Calculated properties

HISS gives a P-for-O substitution in baddeleyite-type hafnium dioxide (4-fold Hf-coordinated O site, mean distance 2.20 Å, total magnetic moment 1 μB for q = +4 and 0 μB for q = +3) (remark: it has rearranged away from the named sites; one charge is never the lowest (negative U); an unsure charge correction; such values missed their lab check) a full width at half maximum of the emission band at 0 K for electron capture at charge +4 of 0.51 eV.